First-principles data

Compound	Space group	Method	Mean atomic volume [Å3/atom]
rhombohedral Sn$_{2}$GeSi$_{2}$	R3m, No. 160	PBEsol	26.1
rhombohedral Y$_{4}$CdAs$_{4}$S	R3m, No. 160	PBE	32.6